Calculated properties

N on P's site next to O on P's site in zinc-blende GaP in F-43m (charge 0, spin 1/2, about Cs symmetry, nucleus: P with 4 Ga at 2.35 to 2.38 Å, 5.51 Å from the atom with the most spin) was studied in PBEsol on HSE06 geometries, where its Voronoi spin population of the atom equals 0.015 electrons.

the bond-breaking step SiF2N(CH3)2* → N(CH3)2* + SiF2* on C54-TiSi2(131) (a < b < c) terminated in Si/Ti was studied in rev-vdW-DF2 (remark: not checked against measurements), where its energy change of the surface reaction, each species adsorbed on its own equals 0.27 eV.

Within HSE06 on r2SCAN geometries, AlP:O (F-43m, N_O = 7.6×10²⁰ cm⁻³, 3.12% of P sites) (periodic doping, neutral charge state, lattice vectors held at pristine r2SCAN values, 3m symmetry at the dopant, SOC off) (remark: not checked against measurements) is found to have a total spin moment per impurity of 1 μB, a spin magnetic moment at the O site of 0.05 μB and a magnetic moment on the atoms neighboring O of 0.16 μB.

Within PBEsol on HSE06 geometries, a Zr substitutional on La paired with an O self-interstitial in A-La2O3 (charge 0, spin 1/2, about Cs symmetry, nucleus: O with 1 Zr at 2.02 Å, 1 O at 2.12 Å and 2 La at 2.47 Å, part of the defect, 2.12 Å from the atom with the most spin) (remark: this charge is never the stable one) is found to have an a_iso(¹⁷O) of -54.8 MHz, a ¹⁷O dipolar hyperfine coupling T (A∥ = a_iso + 2T) of -65.0 MHz, a ¹⁷O C_Q of -7.12 MHz and a Voronoi spin population of the atom of 0.427 electrons.

Within DD-r2SCAN, S on O's site next to interstitial O in alpha-quartz SiO2 in P3221 (in its lowest form at each charge) (remark: not checked against measurements) is found to have a transition level ε(0/2-) measured from the VBM of 6.95 eV, a dε(0/-2)/dP, referenced to the VBM of 59 meV/GPa and a rate of change with pressure of E_C − E_T for the (0/-2) level of 70 meV/GPa.

Within HSE06 on r2SCAN geometries, the O atom (of those within 4 Å) whose 1s level changes most at an O vacancy (charge 0) in non-crystalline Ga-Zn oxide of metal composition Ga:Zn = 1:5 (remark: such values missed their lab check; a learned potential made the glass; some sites include a lasting rearrangement of the glass) is found to have an average absolute quadrupolar coupling constant C_Q of O-17, 3 sites bonded to 3 Zn of 4.25 MHz and an average absolute quadrupolar coupling constant C_Q of O-17, 9 sites bonded to 4 Zn of 2.83 MHz.

The surface step with line direction [001] on the (110) plane of Ir in Fm-3m, no. 225 (9-fold coordinated Ir atom (neighbors within 3.25 Å) on the stepped (210) surface with 4.1 Å wide terraces and unreconstructed single-layer steps) was studied in DFT (PBEsol), where its outward displacement from the bulk position normal to the vicinal surface equals -0.05 Å, its average bond length change relative to bulk equals -1.1 % and its mean energy of the filled d states (E_F set to zero) equals -3.25 eV.

Within HSE06 ΔSCF on r2SCAN+rVV10 geometries, a surface Hf atom (bonded to 3 O and 4 F, and to C of the adsorbate; 2.2 Å below the adsorbate-free surface's top heavy atom) beside intact adsorbed InMe3 on fluorinated monoclinic HfO2(-111) with a surface F density of 18.3 × 10¹⁴ cm⁻² (coverage 0.76 × 10¹⁴ cm⁻²) (remark: its lab check passed, but had no case like this; the surface is metastable, as it has a lower form; partly dissociated, with a bond stretched by over 18%; its calibration, in a metal, may not carry over; at best metastable, as a reacted form is lower; a bond of the surface opens; less sure for a transition metal in a compound) is found to have a Hf 4f7/2 binding energy (referenced to the vacuum level of the adsorbate-free surface, calibrated to one measured line) of 24.35 eV.

The reaction O-Si(OEt)3* + H2O → O-Si(OH)(OEt)2* + EtOH (co-reactant's ligand exchange; following O-H* + Si(OEt)4 → O-Si(OEt)3* + EtOH; the grafted Si is bonded to one O of the surface) on hydroxylated α-Al2O3(0001) surface bearing 15.3 bridging OH per nm² (cell area 1.37 nm²) was studied in transition-state theory on r2SCAN+rVV10 (remark: this method missed its lab check on barriers), where its decadic logarithm of the unimolecular rate constant (s⁻¹) for reaction of the adsorbed complex at 300 °C equals -2.4 and its decadic logarithm of the unimolecular rate constant (s⁻¹) for reaction of the adsorbed complex at 400 °C equals -0.4.

Within a mean-field microkinetic model on optB88-vdW//rev-vdW-DF2 (worse than guessing on published processes), thermal HfSi ALD (HfCl4 → SiH4) on the Si-terminated (210) face of HfSi (axis convention b < c < a) (doses: 10 Pa for 2 s then 100 Pa for 10 s, with 5 s purges) (remark: this model missed its lab check; no growth of HfSi; that may be false, as this functional puts deposition too far uphill) is found to have a net Hf deposition per ALD cycle at 100 °C of 0.00 atoms/nm², a net Si deposition per ALD cycle at 100 °C of 0.00 atoms/nm², a net Hf deposition per ALD cycle at 200 °C of 0.00 atoms/nm², a net Si deposition per ALD cycle at 200 °C of 0.00 atoms/nm², a net Hf deposition per ALD cycle at 300 °C of 0.00 atoms/nm² and a net Si deposition per ALD cycle at 300 °C of 0.00 atoms/nm².

Within r2SCAN+rVV10//rev-vdW-DF2, the reaction CoCp(CO)2* → Co(CO)2* + (Cp)* on Co(0001) (remark: the same calculation in rev-vdW-DF2 missed its lab check; its magnetic state may differ from rev-vdW-DF2's; the path may rise further; only an estimate, as no saddle converged) is found to have a reaction barrier measured from the adsorbed reactant of 1.29 eV and a transition-state level on the energy profile, with the gas-phase reactant as zero of -1.41 eV.

Within optB88-vdW//rev-vdW-DF2, the elementary step SiH2Cl2(ads) → SiH2Cl(ads) + Cl(ads) on CsCl-structured RuSi(110) terminated by both Ru and Si, at a trimethylenemethane precoverage of 2.1 nm⁻² (0.97 nm² cell, tmm: trimethylenemethane) (remark: the same calculation in rev-vdW-DF2 missed its lab check on clean surfaces' barriers; the surface itself rearranges; the layer rearranges into a higher form than its reference, and a lower one may exist; an adsorbed state may be short-lived; it may split as it lands; the barrier may be far too high, as the path may not begin at the reactant's lowest pose) is found to have a reaction barrier measured from the adsorbed reactant of 0.50 eV.

Within r2SCAN + one-dimensional multiphonon theory with HSE06 coupling, Ag on Si's site in 3C-SiC in F-43m (net spin 2 μB at charge -1 and 1 μB at charge -2) (remark: the spin is unsure; one charge would lose its carrier to a band; from an extrapolated curve; other routes probably dominate; such values missed their lab check badly, and real capture can be far faster) is found to have a direct MPE hole capture cross section at 300 K (initial charge -2) of 8.2e-24 cm².

An O atom (bonded to 2 Si at 1.62 to 1.66 Å with an angle of 136°; 5.9 Å from the defect's centre; 0.2 Å into the amorphous SiO2 from the interface) at interstitial H (charge -1; 0.3 Å into the Si from the interface) in a stack of SiO2 on (110)-oriented Si was studied in HSE06 hybrid DFT (remark: one small model of the interface), where its ground-state IAO charge of O equals -0.91 e.

a vacant O site near the boundary between HfO2/SiO2 and a Si0.75Ge0.25(001) layer constrained to the in-plane Si lattice constant (0.3 Å into the Si0.75Ge0.25 from interface 1, the upper (001) face of Si0.75Ge0.25 against SiO2, total charge 0, reaction: Si-Si + H2S → Si-SH + H-Si) was studied in RPBE + transition-state theory with a kT/h prefactor (remark: one path at one site in one model; an end point may not be fully relaxed; more than one step, with one saddle converged; not checked against measurements), where its log10(k_f/s⁻¹) with zero-point energy correction at 125 °C equals -6.1 and its log10(k_f/s⁻¹) with zero-point energy correction at 400 °C equals 1.9.

Within HSE06 hybrid DFT, Ag in an interstitial position in β-Si3N4 in P63/m, no. 176 (charge -2, spin 1/2, about Cs symmetry, nucleus: Ag with 6 N at 2.55 to 2.89 Å and 5 Si at 2.63 to 2.92 Å, part of the defect, 2.7 Å from the atom with the most spin) (remark: this charge is never the stable one) is found to have a Voronoi spin population of the atom of 0.152 electrons, a l = 0 projected spin population in the atom's PAW sphere of 0.054 electrons and a d-orbital spin population in the atom's PAW sphere of -0.001 electrons.